DFT results

r2SCAN+rVV10 gives single copper atom on free-standing graphene with a C monovacancy under a 4% biaxial tensile strain (TS for passing through the sheet) an absolute out-of-plane displacement from the sheet mid-plane of 0.00 angstrom, a net atomic charge of Cu from Bader analysis of 0.63 e, a local magnetic moment on the Cu atom from Hirshfeld partitioning of 0.76 μ_B, a net spin magnetization of 3 μ_B, a d_min(Cu–C) of 1.78 angstrom and a ΔE_def(sheet) of 0.41 eV.